DFT results

When HfMnC [P-62m] ((0001) plane strained biaxially by -2.4%, remaining dimensions unchanged) is calculated with DFT-LDA, the density of states N(E) averaged over approximately E_F ± 0.2 eV is 0.592 states/eV per atom.
When Cu4In3Bi [Pmm2] is calculated with optB86b-vdW, the density of states N(E) averaged over approximately E_F ± 0.4 eV is 0.379 states/eV per atom.
We ran PET-OMat-S (machine-learned potential) on Fe2Mn [Cmcm] and found that its bulk modulus B is 132 GPa.
When CoPdInSb [Pmn21] is calculated with PBEsol+DMFT, the largest paramagnetic-state d-shell local moment at long times is 0.248 Bohr magnetons, the maximum short-time (τ = 0) d-shell moment is 1.377 Bohr magnetons and the mass enhancement factor is 1.417.
When Pt4GeSi [P4/mmm] is calculated with SCAN, the atomic volume is 15.5 A^3/atom.
When TiTa2Mo4 [C2/m] is calculated with PET-OMAD-S (machine-learned potential), the bulk modulus B is 203 GPa.
We ran PET-MAD-S 1.6 (machine-learned potential) on Tl2S5 [C2/m] (remark: without LO-TO splitting) and found that its highest optical phonon frequency at Γ is 496 cm^-1.
When MnAu3Cu [C2/c] is calculated with DFT (PBEsol), the unit cell dimension a is 4.680 Å, the cell parameter along the b axis is 14.41 Å, the c-axis lattice parameter is 4.681 Å, the theoretical density is 15.38 g/cc, the average nearest-neighbor distance ⟨d_NN⟩ is 2.718 Å and the β (conventional cell) is 103.9 deg.
When Hg2Cd2SeTe3 [P3m1] is calculated with MACE-MPA-0 (machine-learned potential), the bulk modulus B is 35 GPa.
When SiH2Br2 [C2/c] (at 4 GPa) is calculated with HSE06+D3, the calculated E_gap is 5.82 eV.
When C7H8S [P21] ((010) plane strained biaxially by +3.6%, remaining dimensions unchanged) is calculated with HSE06+D3(BJ), the calculated E_gap is 4.78 eV.
We ran DFT (r2SCAN) on Ca4AsS2Cl [I4/mmm] and found that its bulk modulus B is 51 GPa.